{"formula": "cubic Pb6AgGd", "sg": "Fm-3m", "xc": "r2SCAN", "total magnetic moment per atom [μ_B/atom]": 0.0}
{"formula": "KInAt4", "sg": "I41/a", "xc": "r2SCAN", "E_form [eV per atom]": -0.8}
{"formula": "monoclinic MoVSr2O6", "sg": "P21/c", "xc": "a study of an altermagnet's splitting in HSE06 (with r2SCAN+U's k-mesh correction)", "remark": "from a coarse k-mesh", "average altermagnetic spin splitting (HSE06) [eV]": 0.139}
{"formula": "orthorhombic GaCuSi2As4", "sg": "Pmn21", "xc": "r2SCAN", "volume [Å^3/atom]": 21}
{"formula": "Ba2YTaO6", "sg": "Fm-3m", "case": "compare: mixture", "xc": "RPBE", "V_0 (RPBE) [Å^3/atom]": 15.81, "RPBE formation energy [eV per atom]": -2.994}
{"formula": "tetragonal Th2BaSeS4", "sg": "I4/mcm", "xc": "HSE06+D3", "total magnetic moment per atom [μ_B/atom]": 0.0}
{"formula": "orthorhombic Ni3La4O10", "sg": "Cmce", "xc": "r2SCAN", "E_form [eV per atom]": -2.7}
{"formula": "LiScS2", "sg": "P-3m1", "xc": "r2SCAN", "K_0 [GPa]": 56}